Computed values

## hexagonal NiTe<sub>2</sub>Zr<sub>6</sub> in P-62m
DFT-PBEsol results
electronic density of states near the Fermi level (within about 0.2 eV): 0.595 states/eV per atom